DFT results

| compound | system | theory | lowest Ru–O(carboxyl) Wiberg bond index | maximum Ru–O(carboxyl) Wiberg bond index (WBI) | Wiberg bond order between Ru and coordinated water |
|---|---|---|---|---|---|
| [Ru(C3H2O4)2(H2O)2]²⁻ in aqueous solution | octahedral, singlet, ligand bound by 4 carboxyl O; ligand, in any protonation state: malonate | ωB97M-V/SMD//B3LYP-D4 with no outer waters | 0.32 | 0.35 | 0.24 |